Calculated properties

With ωB97X-D3(BJ), we obtain for the exchange reaction HfI$_4$(g) + SiCl$_4$(g) → HfClI$_3$(g) + SiCl$_3$I(g) an activation entropy at 298 K and 1 bar relative to the separated reactants on the singlet surface of -164.6 J/(mol K) and a ΔZPVE from the separated reactants to the singlet TS of 1.0 kJ/mol.